Computed values

PBE run on La2NiZnBi4 (P-4m2), at 4 GPa finished: electronic DOS in a window of about ±0.2 eV centered on the Fermi energy = 0.436 states/eV per atom
PBE run on rhombohedral Hg2AsF (R3m), at 1 GPa finished: electronic DOS in a window of about ±0.2 eV centered on the Fermi energy = 0.229 states/eV per atom
PBE run on rock-salt scandium nitride finished: electronic DOS in a window of about ±0.2 eV centered on the Fermi energy = 0.021 states/eV per atom, isotropic shear modulus μ (Hill approximation) = 154.9 GPa, Young's modulus (Voigt–Reuss–Hill average) = 369.1 GPa, elastic tensor component C11 = 383.2 GPa, elastic tensor component C12 = 107.3 GPa, elastic tensor component C44 = 167.4 GPa
r2SCAN run on monoclinic Nb2WMo (P2/m), (100) biaxial strain, ε∥ = -3.6%, ε⊥ = 0 finished: electronic DOS in a window of about ±0.2 eV centered on the Fermi energy = 0.540 states/eV per atom, average Fermi velocity = 7.215 10⁵ m/s, E_strained − E_unstrained = 78.05 meV per atom, average in-plane normal stress (+ tensile, − compressive) = -22.21 GPa